Simulation summary

a mean-field microkinetic model on optB88-vdW//rev-vdW-DF2 (worse than guessing on published processes) run on Mo thermal ALD on the Mo(110) surface with Mo(acac)3 as the precursor and B₂H₆ as the co-reactant, doses: 10 Pa for 2 s then 100 Pa for 10 s, with 5 s purges, acac: acetylacetonate (remark: this model missed its lab check; the precursor already loosens a ligand as it lands; the model has no sink for the precursor's carbon, so any that stays limits growth; no growth of Mo, with solid B6O favoured; that may be false, as this functional puts deposition too far uphill) finished: net number of Mo atoms deposited per unit area per cycle at 100 °C = 0.00 atoms/nm²